- aqueous [Co(C₅H₇O₂)(OH)(H₂O)₃]⁺ ion, octahedral, singlet, ligand bound by 2 carbonyl O; ligand, in any protonation state: acetylacetonate: B3LYP-D4/C-PCM with 12 explicit outer waters d_mean(Co–O_carbonyl) 1.870 Å, ⟨r(Co–OOH)⟩ 1.876 Å, average Co–Ow bond distance 1.966 Å, number of hydrogen bonds accepted from the solute by outer-shell water molecules 7, no. of H-bonds accepted from outer H₂O 4